Formula, Space group, Case, Functional, Remark, Result
Ga2AlPAs2, I-4m2, "(100) surface, 5.9 Å film", HSE06@PBE, -, IP 5.6 eV
vanadium dioxide, -, "(100) film, about 11 Å thick, with Se for the outermost O", PBEsol, -, work function φ 5.2 eV
B2PN, #115, "Se dopant on a P site, 1 in 8", PBEsol, doubtful, total spin moment m_s of the cell 0.001 Bohr magnetons; largest atomic spin magnetic moment 0.000 Bohr magnetons
beta-TaNO (001), #14, 10.3 Å film, PET-OMat-S (machine-learned potential), -, surface energy per unit area 1.7 J/m2
ScGaO3, #12, -, PBEsol, -, lowest q = 0 optical phonon frequency ν_opt (minus sign if imaginary) 88.56 cm-1; mean high-frequency relative permittivity 4.179; mean long-wavelength refractive index 2.044
LaNiBN (001), #129, 7.5 Å film, PBEsol, -, density of states within about 0.2 eV of the Fermi energy 0.537 states/eV per atom
rocksalt zinc oxide, #225, "neutral H in an interstitial position, 32-atom cell, Zn-rich", LDA, doubtful: it includes the strain energy of another functional's geometry, energy of formation 1.4 eV
K2Ag2TiTe4, P42/mcm, -, r²SCAN, -, mass density 4.719 g/cm3; mean nearest-neighbour distance 2.916 Å; cell length a 6.389 Å; length of lattice vector c 14.69 Å; mean separation ⟨d⟩ between potassium and its 18 closest neighbors 4.131 Å